Computed values

| Formula | Symmetry | Theory | Lowest Γ-point phonon frequency excluding acoustic modes (imaginary reported as negative) [1/cm] |
|---|---|---|---|
| rhombohedral CdSnTe₃ | R3m | MACE-MPA-0 (machine-learned potential) | -25.91 |
| trigonal Ti₂ZrCN₂ | P3m1 | PET-OMat-S (machine-learned potential) | 146.1 |